Computed values

We ran scalar-relativistic r2SCAN on a free pair of neutral gold and mercury atoms (lowest-energy state found, μ > 0 for Hg(δ+) polarity) and found that its dipole moment at a separation of 0.45 Å is -0.17 D, its dipole moment at a separation of 0.5 Å is 0.29 D, its dipole moment at a separation of 0.6 Å is 0.57 D, its dipole moment at a separation of 0.7 Å is 0.53 D, its dipole moment at a separation of 0.8 Å is 0.48 D and its dipole moment at a separation of 0.9 Å is 0.32 D.
We ran RPBE on the MnP-type NiSi(010) / N-terminated rock-salt TiN(111) (7 atomic planes) / MnP-type NiSi(010) junction (lowest layer named first, shared in-plane supercell holding 4:15:4 surface cells, peak strain 3.7%, angle between close-packed rows across the lower interface 5°, across the upper 5°) (remark: the same calculation in r2SCAN missed its lab check; an idealized interface) and found that its work of adhesion of the top NiSi on TiN is 1.77 J/m^2.